Simulation summary

## VFeF6 (vanadium iron fluoride) (space group R-3)
HSE06 results
remark: without LO-TO splitting
maximum zone-center phonon frequency (no LO-TO splitting): 645 cm⁻¹

## Al2Ga3N4P (space group R3m), +0.5% biaxial strain in the (10-10) plane
PBEsol results
lowest optical phonon frequency at Γ (imaginary shown as negative): 64.27 cm⁻¹

## KGaTe2 (space group I-42d)
PBEsol results
mean atomic volume: 35.2 Å3/atom

## CsHfLi2RbSe4 (space group P2)
r2SCAN+rVV10+SOC results
remark: doubtful: it includes the strain energy of another functional's geometry
enthalpy of formation: -1.52 eV per atom

## Nb5VN3 (space group Cm)
PET-OMat-S (machine-learned potential) results
mean atomic volume: 13.3 Å3/atom

## copper germanide (space group Pm-3m)
RPA@r2SCAN results
enthalpy of formation: 0.01 eV per atom

## intermetallic Mo5Pt3 (space group Cmmm)
LDA results
near-Fermi-level density of states (DOS, window half-width ≈ 0.2 eV): 0.751 states/eV per atom

## Ba2LaAsO6 (space group C2/m)
r²SCAN results
remark: without LO-TO splitting
maximum zone-center phonon frequency (no LO-TO splitting): 737 cm⁻¹

## intermetallic TaPtAl2 (space group Cmmm)
HSE06 results
computed E_gap: 0.00 eV

## K2Li4PSb (space group Pmm2)
optPBE-vdW results
lowest optical phonon frequency at Γ (imaginary shown as negative): 61.53 cm⁻¹

## anhydrous copper nitroprusside (C5CuFeN6O), +1.2% biaxial strain in the (001) plane
PBEsol+U results
highest spin moment of any atom: 0.754 μ_B

## CsKHgO2 (cesium potassium mercury oxide) (space group I4mm)
AM05 results
conduction-band effective mass: 0.80 m_0

## D1a Ni4W, -2.4% uniaxial strain along [110]
HSE06 results
computed E_gap: 0.00 eV

## intermetallic Sc3Ni2Hg (space group P4/mmm), on the lattice of Sc3Ni2Zn
PBEsol results
lowest optical phonon frequency at Γ (imaginary shown as negative): 75.40 cm⁻¹

## GeMg3Te4 (space group I-42m)
PBEsol results
remark: without LO-TO splitting
maximum zone-center phonon frequency (no LO-TO splitting): 253 cm⁻¹

## BiSbSe2Te (space group P2_1/m), at 3 GPa
r2SCAN+D3(BJ) results
lowest optical phonon frequency at Γ (imaginary shown as negative): 41.15 cm⁻¹